{"formula": "cubic Li3Bi", "case": "Li-site Pb (Pb_Li) (next to 4 Bi and 4 Li), substitution level 1/24", "xc": "PBE+D3(BJ)", "remark": "doubtful: it includes the strain energy of another functional's geometry", "substitution energy [eV]": 2.41}
{"formula": "orthorhombic ordered SnS0.5Se0.5", "sg": "Pmn2_1, #31", "case": "S-site Br (Br_S), substitution level 1/8", "xc": "MACE-MPA-0 (machine-learned potential)", "remark": "doubtful: it includes the strain energy of another functional's geometry", "substitution energy [eV]": -0.32}
{"formula": "rhombohedral ordered Mg0.5Cd0.5S", "sg": "R-3m, #166", "case": "Cd-site In (In_Cd), substitution level 1/7", "xc": "DFT (LDA)", "remark": "doubtful: it includes the strain energy of another functional's geometry", "substitution energy [eV]": 0.37}
{"formula": "rhombohedral CaMg3O8", "sg": "R-3, #148", "case": "Mg-site Na (Na_Mg), substitution level 1/12", "xc": "DFT (LDA)", "substitution energy [eV]": 3.77}
{"formula": "antifluorite K2PtBr6", "case": "Br-site Se (Se_Br), substitution level 1/24", "xc": "DFT (LDA)", "substitution energy [eV]": 2.08}
{"formula": "ZrSiS", "sg": "P4/nmm", "case": "Cl substituting for S, 1 in 8", "xc": "DFT-PBE", "substitution energy [eV]": 0.86}
{"formula": "monoclinic CoCdSb2S2", "sg": "Pm, #6", "case": "S-site Se (Se_S) (next to 2 Cd, 1 Co and 1 Sb), substitution level 1/8", "xc": "PET-OMat-S (machine-learned potential)", "substitution energy [eV]": 0.14}
{"formula": "zinc-blende GeC", "case": "Ge-site Ga (Ga_Ge), substitution level 1/16", "xc": "DFT-r2SCAN", "substitution energy [eV]": 0.92}
{"formula": "trigonal ordered In0.25Ga0.75Te", "sg": "P3m1, #156", "case": "In-site Pb (Pb_In), substitution level 1/4", "xc": "rev-vdW-DF2", "remark": "doubtful: it includes the strain energy of another functional's geometry", "substitution energy [eV]": 0.86}
{"formula": "tetragonal WGeSi", "sg": "I4mm, #107", "case": "Ge-site Bi (Bi_Ge), substitution level 1/9", "xc": "MACE-MPA-0 (machine-learned potential)", "substitution energy [eV]": 3.01}
{"formula": "rhombohedral ordered Mg0.5Zn0.5GeO3", "sg": "R3, #146", "case": "O-site F (F_O) (3-fold site), substitution level 1/24", "xc": "SevenNet-l3i5+D3(BJ) (machine-learned potential)", "substitution energy [eV]": 0.26}
{"formula": "tetragonal TlGaTe2", "sg": "I4/mcm, #140", "case": "Ga-site Ge (Ge_Ga), substitution level 1/8", "xc": "DFT-PBEsol", "substitution energy [eV]": 0.91}
{"formula": "CoAgAl", "sg": "P3m1", "case": "Li substituting for Ag, 1 in 9", "xc": "DFT-PBEsol", "substitution energy [eV]": -0.50}
{"formula": "orthorhombic Ag2O", "sg": "Cmme, #67", "case": "Ag-site Mg (Mg_Ag) (site 1 of 2), +1.6% (110) epitaxial strain, dopant fraction 1/16", "xc": "DFT (LDA)", "remark": "doubtful: it includes the strain energy of another functional's geometry", "substitution energy [eV]": -3.05}
{"formula": "C40 MoSi2", "case": "Si-site In (In_Si), substitution level 1/18", "xc": "PET-MAD-S 1.6 (machine-learned potential)", "substitution energy [eV]": 1.85}
{"formula": "chalcopyrite CuAlTe2", "case": "Al-site Ga (Ga_Al), substitution level 1/8", "xc": "DFT-PBEsol", "substitution energy [eV]": 0.19}
{"formula": "Zn2SSe", "sg": "P-4m2", "case": "Te substituting for S, 1 in 8", "xc": "DFT-r2SCAN", "substitution energy [eV]": 1.06}
{"formula": "SiGe", "sg": "P3m1", "case": "As substituting for Ge (site 3 of 6), 1 in 18", "xc": "PET-OMat-S (machine-learned potential)", "substitution energy [eV]": 0.28}
{"formula": "trigonal ordered Cd0.5Zn0.5Se", "sg": "P3m1, #156", "case": "Se-site Te (Te_Se) (next to 3 Cd and 1 Zn), substitution level 1/18", "xc": "SevenNet-0 (machine-learned potential)", "substitution energy [eV]": 0.57}
{"formula": "orthorhombic GaAl2BP4", "sg": "Pmm2, #25", "case": "B-site Ge (Ge_B), substitution level 1/4", "xc": "PBEsol+D3", "remark": "doubtful: it includes the strain energy of another functional's geometry", "substitution energy [eV]": -0.55}
{"formula": "monoclinic ordered PbSn2Se1.5Te1.5", "sg": "P2/m, #10", "case": "Sn-site Bi (Bi_Sn) (site 2 of 2), substitution level 1/8", "xc": "DFT-r2SCAN", "remark": "doubtful: the cells may differ in a second way, such as a distortion that only some of them made, so their differences needn't come from the stated change", "substitution energy [eV]": 0.69}
{"formula": "trigonal ZrVN2", "sg": "P-3m1, #164", "case": "Zr-site Nb (Nb_Zr), ε_biaxial = -4.5%, strain plane (0001) in the ordered-cell basis, doping level 1/9", "xc": "DFT-r2SCAN", "substitution energy [eV]": -0.07}
{"formula": "monoclinic ordered Ge0.3Si0.7", "sg": "Cm, #8", "case": "Ge-site Ga (Ga_Ge) (site 1 of 3), substitution level 1/9", "xc": "DFT-PBE", "remark": "doubtful: it includes the strain energy of another functional's geometry", "substitution energy [eV]": 0.43}
{"formula": "trigonal Cu2GaScO4", "sg": "P-3m1, #164", "case": "Ga-site Zn (Zn_Ga), substitution level 1/4", "xc": "PET-OMAD-S (machine-learned potential)", "substitution energy [eV]": 1.42}